DFT results

a lone Cu adatom on Ta(110) with Cu substituting for one in four surface-layer atoms was studied in DFT (PBEsol) (remark: not checked against measurements; the added element's arrangement is assumed), where its ΔE_hop, easy direction equals 0.530 eV.
Interstitial Cu at the perfect screw dislocation in Ge (space group Fd-3m) (Burgers vector 1/2⟨110⟩, line along ⟨110⟩, core structure: glide set, reconstructed with a double period, one defect per 16.1 Å of line) was studied in dielectric-dependent r²SCAN hybrid on r²SCAN geometries (remark: the same calculation in r2SCAN missed its lab check in Si; the clean core has a lower form, which was corrected for; an electronic state is unsure), where its segregation energy to the dislocation for charge state +1, sign chosen so that positive means attraction equals 0.58 eV.